DFT results

ferroelectric lithium tantalate, -0.8% (10-10) biaxial strain by HSE06 => calculated smallest direct gap 5.467 eV [measured: unstrained LiTaO3 (R3c): smallest direct gap = 4.9 eV (298 K)]